Calculated properties

compound & symmetry & case & theory & result \\
\hline
Ca$_{2}$LaAg$_{2}$Ge$_{2}$ & - & (11$\bar{2}$0)-oriented film, thickness ≈ 11 Å, indices referred to the ordered cell, Li substituted for the outermost Ag & vdW-DF-cx & work function 2.44 eV \\
orthorhombic Ba$_{3}$Sr$_{2}$Ca & Cmmm, #65 & (100) slab, 13.3-Å-thick slab & PET-OMAD-S (machine-learned potential) & surface energy 0.25 J/m² \\